Calculated properties

We ran r2SCAN on tetragonal Li-Mn-Zn compound LiMnZn<sub>6</sub> [P4/mmm] and found that its energy of formation is -0.11 eV per atom.
We ran HSE06 on orthorhombic PtGeS [Pca2<sub>1</sub>] and found that its energy of formation is -0.71 eV per atom.
When Li2CuIn2 [R-3m] is calculated with r2SCAN, the density is 6.01 g/cm³, the energy above competing phases is 52 meV/atom, the cohesive energy is 2.61 eV/atom and the states at Fermi level is 0.20 per eV per atom.
We ran r2SCAN on the zinc-blende GaAs (110) surface [F-43m] (remark: on (110), C next to Ga, H to As) and found that its barrier to splitting adsorbed CH4 in r2SCAN is 1.82 eV, its barrier to splitting gaseous CH4 in r2SCAN is 1.737 eV, its energy of CH4's fragments side by side in r2SCAN is 0.33 eV and its transition-state energy for splitting CH4 in r2SCAN is 1.74 eV.
As measured, Ba0.5Sr0.5TiO3 (alloy, Pm-3m) has an optical gap of 3.05 eV (film, spin-coated at 5500 rpm on Si, annealed at 850 C, Tauc plot from reflectance). We ran an optimally tuned hybrid with spin-orbit coupling on tetragonal ordered Ba<sub>0.5</sub>Sr<sub>0.5</sub>TiO<sub>3</sub> [I4mm] and found that its calculated band gap is 3.61 eV.
When alpha-Gd<sub>2</sub>Mo<sub>3</sub>O<sub>12</sub> is calculated with r²SCAN+U+rVV10, the hole mass in the lightest direction is 6.62 mₑ, the hole mass in the heaviest direction is 12.71 mₑ, the distance from the holes' edge to the other spin's is 0.01 eV and the holes' distance to the next band at their edge is 0.09 eV.
When a lithium dopant on a cadmium site in tetragonal ordered Hg<sub>0.4</sub>Cd<sub>0.6</sub>Se<sub>0.2</sub>S<sub>0.8</sub> [I-4m2] is calculated with a hydrogen-like model (on r²SCAN+rVV10's band mass) (remark: a hydrogen-like estimate), the defect's acceptor level, above the valence-band top is 0.05 eV and the defect's deepest level, from the nearer band edge is 0.05 eV.
When hexagonal Hf<sub>3</sub>TlC<sub>2</sub> (hafnium thallium carbide) [P6<sub>3</sub>/mmc] is calculated with r²SCAN+rVV10, the net moment is 0.00 μB per atom.